Computed values

Q: What does DFT (PBEsol) give for HfTi2N2 [Immm] (under 10 GPa pressure)?
A: The atomic volume is 12 A^3/atom.

Q: What does HSE06 hybrid DFT give for Nb5Mn [Cmmm]?
A: The atomic volume is 17 A^3/atom.